Computed values

| Formula | Symmetry | System | experiment | Theory | Remark | Result |
|---|---|---|---|---|---|---|
| ordered InTe$_{0.5}$Se$_{0.5}$ | - | freestanding sheet, bilayer, 180° twist, Se on top of In | - | PBE+D3(BJ) | doubtful | VBM depth below vacuum 5.10 eV |
| Sc$_{2}$SeTe$_{2}$ | - | freestanding sheet, bilayer, 180° twist, Te on top of Se | - | HSE03 | - | calculated minimum direct band gap 1.671 eV |
| AgNaCl$_{2}$ | Pmmm, No. 47 | superlattice, 3/3 stacking | - | DFT (PBEsol) | - | calculated bandgap energy 1.72 eV |
| CdZnSeTe | R3m | - | - | DFT (PBEsol) | - | direction-averaged hole mass m$_{h}$ (harmonic mean) 0.158 m_e |
| ordered In$_{0.5}$Ga$_{0.25}$Al$_{0.25}$As$_{0.5}$P$_{0.5}$ | Pm, No. 6 | superlattice, 2/2 stacking | - | GW (G0W0@PBE) | - | calculated bandgap energy 1.43 eV |
| Li2GaSb | Fm-3m | - | - | DFT (PBE) | - | volume per atom 19.2 Å³/atom |
| PtRuNi2Si2Ge2 | Pm | 1 + 1 superlattice | - | DFT (PBEsol) | - | average DOS within approximately ±0.4 eV of the Fermi level 0.346 states/eV per atom |
| ordered In$_{0.5}$Ga$_{0.5}$P$_{0.5}$As$_{0.5}$ | P-4m2, No. 115 | superlattice, 2/2 stacking | - | DFT (PBEsol) | - | Debye characteristic temperature from elastic data 309.4 K |
| RuZrSn$_{2}$O$_{6}$ | R3m, No. 160 | - | - | DFT (PBE) | - | volume per atom 13.8 Å³/atom |
| Tl2O | - | sheet, two layers, turned 180°, Tl over a deeper Tl | - | DFT (r2SCAN) | - | unit cell dimension a 3.531 Å; average nearest-neighbor distance ⟨d$_{NN}$⟩ 2.541 Å; separation of the outermost nuclei along the surface normal 9.645 Å |
| BSb | - | sheet | - | rev-vdW-DF2 | - | calculated bandgap energy 0.40 eV |
| ThCr2Si2-type Co$_{2}$SrP$_{2}$ | - | - | - | DFT (PBE) | - | average DOS within approximately ±0.4 eV of the Fermi level 0.690 states/eV per atom; spin polarization P close to the Fermi level 17.85 %; largest atomic spin magnetic moment 0.394 μB |
| ordered Na$_{0.5}$Li$_{0.5}$BiTe$_{2}$ | I-4m2, No. 119 | superlattice, 1/1 stacking | - | r²SCAN+rVV10 | - | average electron effective mass 0.07 m_e |
| anti-K2NiF4-type Ca$_{4}$As$_{2}$O | - | - | - | revPBE | - | average electron effective mass 0.27 m_e |
| ScTaAlAs | Pm | - | - | SCAN | - | average DOS within approximately ±0.4 eV of the Fermi level 0.328 states/eV per atom |
| ordered Cd$_{0.25}$Hg$_{0.25}$Zn$_{0.5}$Se | P3m1, No. 156 | superlattice, 2/2 stacking | - | DFT (PBE) | - | volume per atom 26.9 Å³/atom |
| NbNBr | - | freestanding sheet, bilayer, 0° twist, Br atop Nb | - | DFT (LDA) | doubtful | work function 5.12 eV |
| RuSi2 | Fm-3m | - | - | DFT (PBEsol) | - | volume per atom 14.9 Å³/atom |
| ordered Cd$_{0.25}$Mg$_{0.75}$Se$_{0.5}$S$_{0.5}$ | Pm, No. 6 | superlattice, 2/2 stacking | - | PET-MAD-S 1.6+D3(BJ) (machine-learned potential) | - | G$_{VRH}$ 17.61 GPa; Young's modulus (Voigt–Reuss–Hill average) 47.71 GPa; ν$_{VRH}$ 0.354; speed of sound (longitudinal, polycrystalline) 4.773 km/s; transverse elastic wave velocity in the polycrystal 2.267 km/s; Debye characteristic temperature from elastic data 260.8 K |
| antiperovskite CdCNi$_{3}$ | - | - | a = 3.844 Å (cubic anti-perovskite) | DFT (PBEsol) | - | theoretical density 9.014 g/cm3; average nearest-neighbor distance ⟨d$_{NN}$⟩ 2.063 Å; unit cell dimension a 3.811 Å; average nearest-neighbor distance around Cd (CN = 12) 2.695 Å |
| ordered Zr$_{0.5}$Ti$_{0.5}$Si | Pmn2$_{1}$, No. 31 | - | - | PW91 | - | average DOS within approximately ±0.4 eV of the Fermi level 0.388 states/eV per atom |
| rock-salt AgCl | Fm-3m | - | - | DFT (PBEsol) | - | highest phonon frequency at q = 0 for the cell used in the calculation 116.1 cm^-1 |
| Si | - | sheet, two layers, parallel, Si over a hollow | - | rev-vdW-DF2 | - | binding energy per unit area between the two layers 1.098 J m⁻² |
| PdPtSi | I-4m2, No. 119 | - | - | MACE-MPA-0 (machine-learned potential) | doubtful | E$_{form}$ -0.70 eV per atom |